DFT results

At the r2SCAN meta-GGA level, Pb on the In site (next to 2 Ir) in SrIrIn4 intermetallic (Pmma) (1 in every 16 substituted) shows a lattice parameter a of 8.698 Å, a lattice parameter b of 4.383 Å, a unit cell dimension c of 7.715 Å, an average distance from the dopant site to its 2 nearest neighbors of 2.648 Å and a change in average atomic volume of 0.889 %.
According to r2SCAN meta-GGA, Cd on the Zr site in zirconium germanate (ZrGeO4) (I41/a) (1 in every 4 substituted) has a lattice parameter a of 4.900 Å, a unit cell dimension c of 10.76 Å, an average distance from the dopant site to its 8 nearest neighbors of 2.351 Å and a change in average atomic volume of 2.749 %.
According to r2SCAN meta-GGA, LaCu2BiO2Se2 (P4mm) has a lattice parameter a of 3.994 Å and a unit cell dimension c of 8.897 Å.
According to DFT (PBEsol), Cr on the Mn site in manganese platinum palladium arsenide (MnPt4PdAs) (P4/mmm) (1 in every 4 substituted) has a lattice parameter a of 3.926 Å, a unit cell dimension c of 6.983 Å, an average distance from the dopant site to its 12 nearest neighbors of 2.747 Å and a change in average atomic volume of -0.073 %.
According to r²SCAN+D3(BJ), Te on the I site in ordered TiCl1.5I1.5 (P-62m) (1 in every 9 substituted) has a lattice parameter a of 6.953 Å, a unit cell dimension c of 5.963 Å, an average distance from the dopant site to its 2 nearest neighbors of 2.634 Å and a change in average atomic volume of -1.448 %.
According to DFT (PBEsol), Nb substituting for Ag (site 2 of 2) in Ag3PSe4 (Pmn21) (1 in 12) has a lattice parameter a of 7.863 Å, a lattice parameter b of 7.217 Å, a unit cell dimension c of 6.798 Å, an average distance from the dopant site to its 6 nearest neighbors of 2.757 Å and a change in average atomic volume of 3.535 %.
At the r2SCAN meta-GGA level, Ca on the Mg site (site 2 of 2) in ordered Mg0.75Cd0.125Zn0.125O (Cmmm) (1 in every 12 substituted) shows a lattice parameter a of 6.139 Å, a lattice parameter b of 17.40 Å, a unit cell dimension c of 3.058 Å, an average distance from the dopant site to its 6 nearest neighbors of 2.243 Å and a change in average atomic volume of 2.874 %.
According to r2SCAN meta-GGA, Ca2HfPt4Ga3 (P-4m2) has a lattice parameter a of 4.150 Å and a unit cell dimension c of 11.20 Å.
At the r²SCAN+D3(BJ) level, P substituting for S (site 3 of 4) in NbS2 (P-6m2) (1 in 24) shows a lattice parameter a of 3.341 Å, a unit cell dimension c of 23.64 Å, an average distance from the dopant site to its 3 nearest neighbors of 2.462 Å and a change in average atomic volume of -1.277 %.
According to DFT (PBEsol), a (010)-oriented slab of yttrium silicide (Y3Si) (film thickness ~14 Å) has a lattice parameter a of 6.171 Å, a lattice parameter b of 7.656 Å, an average nearest-neighbor distance ⟨d_NN⟩ of 2.892 Å and a vertical height h between the lowest and highest atoms of 12.31 Å.
According to r2SCAN meta-GGA, Co on the vanadium site in A15 V3Pt (Pm-3n) (1 in every 24 substituted) has a lattice parameter a of 4.772 Å, an average distance from the dopant site to its 14 nearest neighbors of 2.759 Å and a change in average atomic volume of -0.753 %.
According to r2SCAN meta-GGA, Mn on the Ge site in germanium diselenide (GeSe2) (I-42d) (1 in every 16 substituted) has a lattice parameter a of 5.942 Å, a unit cell dimension c of 9.514 Å, an average distance from the dopant site to its 4 nearest neighbors of 2.370 Å and a change in average atomic volume of -0.784 %.
At the DFT (PBEsol) level, cesium indium fluoride (CsInF3) (R-3) shows a lattice parameter a of 6.645 Å and a unit cell dimension c of 16.00 Å.
At the r2SCAN meta-GGA level, Re on the Nb site in hexagonal niobium diboride (1 in every 8 substituted) shows a lattice parameter a of 3.086 Å, a unit cell dimension c of 3.325 Å, an average distance from the dopant site to its 12 nearest neighbors of 2.429 Å and a change in average atomic volume of -0.964 %.
According to r2SCAN meta-GGA, Sc2TaCo3 (P4/mmm) has a lattice parameter a of 3.106 Å, a unit cell dimension c of 9.462 Å, a calculated density of 8.145 g cm⁻³, an average nearest-neighbor distance ⟨d_NN⟩ of 2.654 Å and an average distance from Ta to its 8 nearest neighbors of 2.611 Å.
At the DFT (PBEsol) level, Rb3CoH6 (Fm-3m) shows a lattice parameter a of 8.418 Å.
According to DFT (PBEsol), MnAl6Si2 (P-62m) has a lattice parameter a of 6.808 Å, a unit cell dimension c of 3.392 Å, a calculated density of 3.329 g cm⁻³, an average nearest-neighbor distance ⟨d_NN⟩ of 2.499 Å and a smallest interatomic separation of 2.446 Å.
At the r2SCAN meta-GGA level, Cd on the Ag site (2-fold site) in silver antimony sulfide (AgSbS2) (P-1) (1 in every 8 substituted) shows a lattice parameter a of 4.655 Å, a lattice parameter b of 6.776 Å, a unit cell dimension c of 13.36 Å, an average distance from the dopant site to its 2 nearest neighbors of 2.458 Å and a change in average atomic volume of 0.124 %.
According to r2SCAN meta-GGA, zirconium manganese antimonide (Zr5MnSb3) (P63/mcm) has a lattice parameter a of 8.667 Å and a unit cell dimension c of 5.840 Å.
At the HSE06 hybrid DFT level, rubidium platinum hydride (Rb2PtH6) (Fm-3m) shows a lattice parameter a of 8.551 Å, a calculated density of 3.952 g cm⁻³, an average nearest-neighbor distance ⟨d_NN⟩ of 1.956 Å and a smallest interatomic separation of 1.639 Å.
According to r2SCAN meta-GGA, Bi on the Rh site in CsCl-type RhIn (1 in every 16 substituted) has a lattice parameter a of 3.243 Å, an average distance from the dopant site to its 8 nearest neighbors of 2.964 Å and a change in average atomic volume of 3.719 %.
At the HSE06 hybrid DFT level, Ca substituting for K in KTaO3 (C2/c) (1 in 8) shows a lattice parameter a of 11.45 Å, a lattice parameter b of 10.72 Å, a unit cell dimension c of 5.267 Å, an average distance from the dopant site to its 5 nearest neighbors of 2.348 Å and a change in average atomic volume of -1.165 %.
At the r2SCAN meta-GGA level, F substituting for O in Rb2HgO2 (I4/mmm) (1 in 18) shows a lattice parameter a of 4.121 Å, a unit cell dimension c of 14.41 Å, a d_avg (doped site to nearest atom) of 2.605 Å and a change in average atomic volume of 0.440 %.
At the r2SCAN meta-GGA level, NbMoPt2Al4 intermetallic (Pmm2) shows a lattice parameter a of 3.589 Å, a lattice parameter b of 4.011 Å and a unit cell dimension c of 8.551 Å.